Simulation summary

Compound & Space group & Functional & Bulk modulus K [GPa] \\
\hline
LaRuPtSi2 & P4/nmm & DFT-PBEsol & 159 \\